When Ga$_4$As$_3$N in Pm$\bar{3}$m is calculated with RPA@r2SCAN, the enthalpy of mixing ΔH$_{mix}$ from the Fm$\bar{3}$m end members GaN and GaAs is 369.2 meV/atom.